Simulation summary

| Crystal | Symmetry | Case | Method | Remark | Result |
|---|---|---|---|---|---|
| LaSc3Se4O4 | C2, #5 | - | PBEsol | - | shear modulus (VRH average) 35.46 GPa; E_Hill 95.35 GPa; ω_max(Γ) of the simulation cell 559.2 cm⁻¹; Hill-averaged Poisson ratio 0.345; longitudinal wave velocity of the polycrystalline aggregate 5.218 km/s; aggregate shear-wave velocity V_S 2.540 km/s |
| Rh2Ru | Immm, #71 | - | PBEsol | - | aggregate shear-wave velocity V_S 3.978 km/s; Debye temperature derived from elastic moduli 552.5 K |
| TlGaPBi | Cc | - | MACE-MPA-0 (machine-learned potential) | - | atomic volume 29.9 Å³ per atom |
| Hf2ZrSSe5 | Cm, #8 | - | HSE06+D3 | - | unit-cell parameter a 6.456 Å; cell length b 11.18 Å; c-axis lattice parameter 6.294 Å; ρ_calc 6.400 g/cm^3; avg. NN distance r_NN 2.603 Å; angle β between the conventional lattice vectors a and c 90.08 ° |
| Ba2Zn2Sb2O | P6_3/mmc, #194 | - | r2SCAN | without LO-TO splitting | maximum zone-center phonon frequency (no LO-TO splitting) 508 cm⁻¹ |
| BaAu2Si2 | I4/mmm, #139 | - | HSE06 | - | C33 149.6 GPa; C44 60.39 GPa; Hill-averaged Poisson ratio 0.285; longitudinal wave velocity of the polycrystalline aggregate 3.950 km/s; aggregate shear-wave velocity V_S 2.164 km/s; Debye temperature derived from elastic moduli 259.8 K |
| Cd2Mg3ZnO6 | P1, #1 | - | MACE-MPA-0 (machine-learned potential) | - | bulk elastic modulus 98 GPa |
| TaNb2Se6H3 | Cm | - | rVV10 | - | frequency of the lowest Γ-point optical mode (negative values denote imaginary frequencies) 116.6 cm⁻¹ |
| LiFe2IO6 | R3 | on the lattice of LiNi2IO6 | HSE06 | without LO-TO splitting | maximum zone-center phonon frequency (no LO-TO splitting) 737 cm⁻¹ |
| HgPbS2 | P-4m2, #115 | at 2 GPa | HSE06 | - | theoretical VBM–CBM gap 1.16 eV |
| LaCu5F8 | I-4m2, #119 | - | PBEsol | - | average electron effective mass 1.16 m₀ |
| CaNi3ZnAl | P2/m, #10 | uniaxially strained by -0.5% along [100] | PBEsol | - | density of states N(E) averaged over approximately E_F ± 0.2 eV 0.563 states/eV per atom; E(ε) − E(0) 0.164 meV per atom; longitudinal stress in uniaxial tension (+) or compression (−) -0.711 GPa |